Q: What does HSE06 hybrid DFT give for LaCe3O4 [Pm-3m]?
A: The calculated band gap is 0.00 eV.

Q: What does r2SCAN meta-GGA give for ScRh2In [Fm-3m]?
A: The V/N is 16.3 Å³ per atom.

Q: What does r2SCAN meta-GGA give for Mo2AlC [R3m]?
A: The EFG tensor eigenvalue Vzz for Al is -4.07 ×10²¹ V/m², the EFG asymmetry parameter η at the Al site is 0.00, the modulus of the aluminum nuclear quadrupole coupling e²Qq/h is 14.4 MHz, the highest ν_NQR(Al) is 4.33 MHz and the EFG tensor eigenvalue Vzz for C is -0.03 ×10²¹ V/m².

Q: What does r2SCAN meta-GGA give for ErRh3Si2 [P6/mmm]?
A: The real part of the dielectric constant at a wavelength of 633 nm is 0.81 and the absorptive part ε2 of the complex permittivity for 633 nm light is 16.